Crystal  System  Functional  Remark  Result
Cl impurity at the coincidence interface of (110)-oriented Mo and (0001)-oriented Ru  most stable site, one solute atom per 1.05 nm², matched at 15:16 surface cells, rotated by 24.7°, Ru strained by 3% and 0.9%  DFT-r2SCAN  an idealized interface, with no sites tried inside the Ru  r<sub>min</sub>(Cl–Mo) measured from the solute 2.49 Å; r<sub>min</sub>(Cl–Ru) measured from the solute 2.50 Å; Cl solute charge from Bader analysis -0.76 e; Voronoi volume of the Cl solute 15.8 Å³
Cl-doped Σ9 (221)[1-10] symmetric tilt grain boundary in bcc Mo  preferred segregation site, areal solute density 1/0.89 nm⁻²  DFT-r2SCAN  -  r<sub>min</sub>(Cl–Mo) measured from the solute 2.41 Å; Cl solute charge from Bader analysis -0.93 e; Voronoi volume of the Cl solute 14.6 Å³